First-principles data

With r²SCAN+rVV10, we obtain for the etch step (*O)2SiCl2 + HCl(g) → (*O)SiCl3 + *OH (HCl breaking the Si-O back bond) on hydroxylated (0001) surface of α-quartz SiO$_2$ with 9.7 geminal Si-OH groups per nm² (A$_{cell}$ = 1.44 nm²) (remark: charges from the smooth valence density) a q$_{Bader}$ summed over the atoms from the gas (adsorbed product state) of -0.04 e.